First-principles data

[ωB97M-V/SMD//B3LYP-D4] the aqueous cleavage of the Si-H bond of Si(GeH3)F2-H (a cluster model of SiGe) by F⁻, 3 further explicit waters, etchant at 1 mol/L, associative path (remark: this method missed its lab check): activation free energy at 25 °C (largest rise from the reactants or any earlier minimum) = 81.1 kJ mol⁻¹, log10 of the Eyring rate constant per bond (s⁻¹) at 25 °C and 1 M etchant = -1.4, log10 of the dilute-limit bimolecular TST rate constant per bond in M⁻¹ s⁻¹ at 25 °C = 0.8
[scalar-relativistic ωB97M-V] free pair of neutral selenium and hafnium atoms, lowest electronic state found, head-on collision, by centre-of-mass energy (remark: not checked against measurements; lacks spin-orbit coupling, which matters here): r_min at 1 eV = 1.787 angstrom, r_min at 3 eV = 1.734 angstrom, r_min at 10 eV = 1.610 angstrom, r_min at 30 eV = 1.420 angstrom, r_min at 100 eV = 1.146 angstrom, r_min at 300 eV = 0.904 angstrom
[LAK on r2SCAN geometries] amorphous oxide with a metal composition of In:Ga:Zn = 1:1:2, In atom (bonded to 6 O; 3.78 Å from the defect) at interstitial H (charge +1; as a hydroxyl; nearest metals Zn at 2.3 Å, In at 2.6 Å, In at 2.8 Å, Ga at 2.8 Å and Zn at 3.3 Å) (remark: such values missed their lab check, which had only other elements; a learned potential made the glass): QCC C_Q for In-115 = 209 MHz
[HSE06] an O vacancy near the interface of orthorhombic Hf0.5Zr0.5O2(100) on amorphous SiO2, 4.4 Å into the amorphous SiO2 from interface 1, at a site bonded to 2 Si (remark: one site in one model; not converged with the cell's size; this method missed its lab check): thermodynamic transition level (+2/0) with respect to the valence band maximum of orthorhombic Hf₀.₅Zr₀.₅O₂ = 4.18 eV, transition level below conduction band of orthorhombic Hf0.5Zr0.5O2 (+2/0) = 1.38 eV, Et − Ev (+2/0), a-SiO₂ = 4.64 eV, conduction band minimum of amorphous SiO₂ minus the (+2/0) charge transition level = 2.83 eV
[RPBE//rev-vdW-DF2] the reaction Mo((CH3)3CN)2Cl2* + Al(CH3)2* → Mo((CH3)3CN)2Cl* + Al(CH3)2Cl* on Mo(110) (remark: a lower path, on which other bonds change too, may exist; the barrier may be far too high, as the path may not begin at the reactant's lowest pose; further bonds break past the saddle): activation energy Ea (reference: reactants adsorbed separately) = 1.14 eV
[r2SCAN-D4//PBE0-D3(BJ)] gas-phase reaction SiF3(NHMe) → SiF3 + NHMe (remark: not checked against measurements): bond dissociation enthalpy (BDE) at 298 K = 434.5 kJ mol⁻¹
[LDA] anatase-type TiO₂ with Ti-site co-doping by 2 Sc and 1 W per 8 formula units, lowest arrangement found, stress-free, space group Cm, the ideal anatase cell's axes a ≤ b (remark: not checked against measurements; functionals disagree on whether it's polar; includes local shifts around the defects): mean Ti polar displacement along the a axis = 0.000 angstrom, mean Ti polar displacement along the b axis = 0.023 angstrom, average Ti polar off-centering along c = 0.019 angstrom
[RPBE//r2SCAN+rVV10] bare TiN(100), reaction Ru(tmm)(CO)3 → RuC7H6O3* (in which its C bonds to the surface's N; Ru(tmm)(CO)3 = tricarbonyl(trimethylenemethane)ruthenium), 1.16 nm² cell (remark: r2SCAN+rVV10 missed its lab check on barriers): surface reaction barrier starting from the adsorbed state = 0.73 eV, transition-state energy referenced to the reactants at infinite separation = 1.35 eV
[LAK on r2SCAN geometries] InGaZnO₄ (amorphous, quench rate = 3 K/ps), O atom (bonded to 2 In and 1 Ga; 3.15 Å from the defect) at an O vacancy (charge 0; the missing O was bonded to 2 In and 1 Zn; nearest metals In at 1.8 Å, In at 1.9 Å, Zn at 2.0 Å, Ga at 3.0 Å and Zn at 3.4 Å) (remark: such values missed their lab check; a learned potential made the glass): C_Q(¹⁷O) = 4.59 MHz
[B2GP-PLYP-D3(BJ)//ωB97X-D3(BJ)] gas-phase dissociative electron attachment e⁻ + Al(CH2tBu)Cl2 → Al(CH2tBu)Cl + Cl⁻ (remark: not checked against measurements): Eth (thermochemical, 0 K) = 1.51 eV
[rev-vdW-DF2] F absorbed interstitially just under the (110) surface of W, 1.8 F atoms/nm², most stable site up to 2.15 Å deep: Δr_max (host atoms) = 0.64 angstrom, host-lattice distortion energy E_dist = 3.01 eV
[HSE06] wz-Al₀.₇₅Sc₀.₂₅N with a cation-site La concentration of 16.7%, stress-free, one quasi-random Al28Sc12La8N48 cell, single domain (remark: not checked against measurements): elastic modulus C11 = 225 GPa, elastic modulus C12 = 126 GPa, elastic modulus C13 = 114 GPa, elastic modulus C33 = 213 GPa, elastic modulus C44 = 69 GPa
[r2SCAN+rVV10] porous OSG low-k dielectric (SiCOH) with Si:CH3 = 3:2 (represented by Si₂₇C₁₈O₄₅H₅₄), one triplet O2 molecule, at one cell's bottleneck, centred 3 Å from the nearest atom of the undisturbed glass, closest contact O to H 2.84 Å (remark: the glass is a bond-switching model; the search can miss sites where the gas takes an electron or reacts; a lower path may be missing; the top is approximate, as no saddle converged): jump length across the barrier = 2.5 angstrom, net displacement of the most displaced host atom in the barrier-crossing event = 0.1 angstrom, ETS − E(shallower site) for that single hop at coarser settings = 0.02 eV, ΔE‡ for that one hop from the deeper to the shallower site (coarser settings) = 0.02 eV
[r²SCAN] O dangling bond (backed by one Si) with added H near the interface of SiO2 on Si(001) (model 4), 3.1 Å into the amorphous SiO2 from interface 2 (remark: one site in one model; a lower structure may be missing; the same calculation in HSE06 missed its lab check): binding energy (positive if bound) relative to interstitial H 4.5 Å into the amorphous SiO2 (Fermi level at the VBM of Si) = 2.85 eV, binding energy (positive if bound) relative to interstitial H 4.5 Å into the amorphous SiO2 (Fermi level at mid-gap of Si) = 2.85 eV, binding energy (positive if bound) relative to interstitial H 4.5 Å into the amorphous SiO2 (Fermi level at the CBM of Si) = 2.65 eV
[r2SCAN-D4//PBE0-D3(BJ)] the gas-phase reaction Ti(nBu)Cl3 → TiHCl3 + C4H8, C4H8: 1-butene (remark: not checked against measurements; the saddle lies below the separated products): one-step activation enthalpy at 298 K = 127.3 kJ mol⁻¹
[detailed balance with unit sticking on optB88-vdW//rev-vdW-DF2] MeCpH adsorbed on Ru(0001), MeCpH: 1-methylcyclopentadiene (remark: the same calculation in rev-vdW-DF2 missed its lab check on binding energies): log10 of the rate constant for desorption in s⁻¹ at 200 °C = -5.4, log10 of the rate constant for desorption in s⁻¹ at 300 °C = -1.2, log10 of the rate constant for desorption in s⁻¹ at 400 °C = 1.7
[r2SCAN+rVV10//rev-vdW-DF2] HCN* → CN* + H* on Ni/Si-terminated NiSi(111) (remark: not checked against measurements): reaction energy at infinite separation of the adsorbed species = 0.58 eV
[HSE06 on r2SCAN geometries] amorphous Ga₂O₃, Ga atom (bonded to 4 O; to 5 O without the defect; 2.19 Å from the defect) at an O vacancy holding one H (charge -1; as H on metal; the missing O was bonded to 4 Ga; nearest metals Ga at 1.9 Å, Ga at 2.1 Å, Ga at 2.2 Å, Ga at 2.3 Å and Ga at 3.2 Å) (remark: such values missed their lab check; a learned potential made the glass; metals trap two of the electrons, and in HSE06 such forms are almost never as stable as charge +1): quadrupole interaction constant C_Q of the ⁷¹Ga nucleus = 28.1 MHz
[r²SCAN] amorphous ternary oxide containing indium and zinc in a mole ratio of 1 to 3, Zn atom (bonded to 4 O; 3.96 Å from the defect) at interstitial H (charge -1; as a hydroxyl; nearest metals Zn at 2.2 Å, Zn at 2.3 Å, In at 2.5 Å, In at 2.6 Å and In at 2.6 Å) (remark: such values missed their lab check; a learned potential made the glass; it may ionize in a larger cell; metals trap two of the electrons, and in HSE06 such forms are almost never as stable as charge +1; includes a lasting rearrangement of the glass): C_Q(⁶⁷Zn) = 18.0 MHz, asymmetry parameter η of the electric field gradient tensor = 0.76
[r²SCAN] amorphous ZrO2 between TiN(001) electrodes with 5.2 more O per nm², O atom (bonded to 1 Ti at 1.87 Å and 2 Zr at 2.14 to 2.25 Å; 2.0 Å into the amorphous ZrO2 from the electrode's outer plane) in a stack (remark: one small model of the interface): net atomic charge of O from Bader analysis of the ground state = -1.27 e, change in the atom's electron count on creating its core hole, for bands within about 1 eV of the Fermi level = 0.00
[r2SCAN+rVV10] antipolar Pbca-Hf₀.₂₅Zr₀.₇₅O₂ with 6.25% O-site vacancies that are not charge-compensated, stress-free, one quasi-random Zr24Hf8O60 cell (remark: not checked against measurements): shortest pseudocubic lattice parameter = 5.027 angstrom, intermediate-length cell edge in the pseudocubic setting = 5.030 angstrom, maximum pseudocubic lattice parameter = 5.250 angstrom
[r2SCAN-D4//PBE0-D3(BJ)] gas-phase reaction W(OMe)6 → WH(OMe)5 + HCHO (remark: not checked against measurements): one-step activation enthalpy at 298 K = 227.9 kJ mol⁻¹
[r2SCAN+rVV10] Ti lattice-matched in-plane to an Al(100) substrate, 3 monolayers: Φ = 4.11 eV, shortest bond from the contact layer to a substrate Al atom = 2.84 angstrom, top-layer spin magnetic moment per atom (Hirshfeld, absolute value) = 0.88 μ_B, d-band center of the top layer relative to the Fermi level = 1.19 eV
[ωB97M-V//ωB97X-D3(BJ)] abstraction InCl₃(g) + H(g) → InCl₂(g) + HCl(g) (remark: this method missed its lab check on activation energies): enthalpic barrier at 298 K from infinitely separated reactants along the doublet reaction path = 3.1 kJ mol⁻¹
[HSE06 on r2SCAN+rVV10 geometries] antipolar orthorhombic (Pbca) ZrO2 with Al on 6.25% of the cation sites and compensating vacancies on 1.56% of the O sites, clamped to the polar phase's (111) plane at +3% biaxial strain, in its own lowest orientation, one quasi-random Zr30Al2O63 cell (remark: not checked against measurements): calculated energy gap (counting any defect levels) = 5.19 eV
[PBEsol] silicon (001) (clean, 2x1 reconstruction), band of the Si-H stretch of SiH bonded to three Si (one mode per cell) at the reacting site after the step SiH3CH3(g) → SiH2CH3* + H* (at neighbouring atoms of two dimers in one row (bare Si and bare Ge)), 2.4 nm² cell (remark: not checked against measurements; the product may have lower forms): IIR per cell (E ⊥ surface) = 9.0 km/mol
[DD-RSH-CAM] CuAu-ordered Ga₀.₅Al₀.₅As (space group P-4m2), Sn_Al center, an ordered alloy (remark: this method missed its lab check): upper limit of the stable charge-state range = 1 e, lowest stable defect charge state = 0.00 e
[r2SCAN+rVV10] O adsorbed on clean Rh(100), coverage 0.9 nm⁻², reaction H2O(g) → O(surface) + H2(g), 1.15 nm² cell (remark: this method missed its lab check; its electronic state is in doubt): mean energy change of the reaction on going from zero to this coverage = 0.16 eV
[ωB97M-V//r2SCAN+rVV10 with a CCSD(T) cluster correction] α-cristobalite SiO2(101) with 4.9 single silanols per nm², reaction O-AlMe2* → O-Al(CH2)* + CH4 (hydrogen transfer between ligands; following O-H* + AlMe3 → O-AlMe2* + CH4; the grafted Al is bonded to one O and one OH of the surface), 1.63 nm² cell (remark: not checked against measurements; other bonds change too): reaction energy with products at infinite separation = -0.86 eV, energy change of reaction up to the adsorbed products = -1.00 eV, E_des of the gaseous product = 0.14 eV
[DD-RSH-CAM] ordered Hf₀.₅Zr₀.₅O₂ (space group Cmmm), Ti_Hf center (remark: this charge state isn't settled): nearest-neighbor Ti-O distance (charge state +2) = 1.83 angstrom, Ti dopant offset from the lattice site at q = +2 = 0.32 angstrom, nearest-neighbor Ti-O distance (charge state +1) = 1.82 angstrom, Ti dopant offset from the lattice site at q = +1 = 0.19 angstrom, nearest-neighbor Ti-O distance (charge state 0) = 1.96 angstrom, Ti dopant offset from the lattice site at q = 0 = 0.02 angstrom
[scalar-relativistic r2SCAN] free pair of neutral lithium and copper atoms, lowest electronic state found: relative energy E_rel of the second-lowest vs. the lowest electronic configuration found at 0.7 Å = 0.27 eV, relative energy E_rel of the second-lowest vs. the lowest electronic configuration found at 0.8 Å = 0.58 eV, relative energy E_rel of the second-lowest vs. the lowest electronic configuration found at 0.9 Å = 0.96 eV
[ωB97M-V without VV10//ωB97X-D3(BJ)] gaseous AlHMeCl, name: chlorohydrido(methyl)aluminium: μ = 1.83 D